formula	system	method	remark	reverse barrier height, E$_{b}$,rev, from products at infinite separation on the surface [eV]
elementary step RuCl(CO)* → RuCl* + CO* over the Al termination of RuAl(100) in the presence of preadsorbed iodine (5.6 atoms/nm²)	1.07 nm² surface supercell	RPBE//rev-vdW-DF2	the surface itself rearranges; the barrier may be too high, as the path starts above the reactants' lowest state; the saddle has no imaginary mode on a rigid slab	0.80
dissociation of adsorbed CN into C and N adatoms on Mo(110) with 10.7 preadsorbed O atoms per nm²	1.12 nm² surface supercell	optB88-vdW//rev-vdW-DF2	the same calculation in rev-vdW-DF2 missed its lab check on clean surfaces' barriers; the layer rearranges into a higher form than its reference, and a lower one may exist; the layer has a lower arrangement that the search missed; the barrier may be far too high, as the path may not begin at the reactant's lowest pose; the surface itself rearranges	2.34
H$_{2}$* → 2 H* on O-precovered Ir(111) (9.7 O/nm²)	1.03 nm² surface supercell	rev-vdW-DF2	this method missed its lab check on clean surfaces' barriers; the layer rearranges into a higher form than its reference, and a lower one may exist; the barrier may be too high, as the path starts above the reactants' lowest state; a stray imaginary mode, so a lower structure may lie near; the search may have missed a lower arrangement of the layer; DFT didn't follow the whole path	0.45
reaction Al(CH3)3* → Al(CH3)2* + CH3* on Al/Ni-terminated NiAl(110) precovered with 7.5 Cl per nm²	0.94 nm² surface supercell	r2SCAN+rVV10//rev-vdW-DF2	the same calculation in rev-vdW-DF2 missed its lab check on clean surfaces' barriers; the layer rearranges into a higher form than its reference, and a lower one may exist	1.32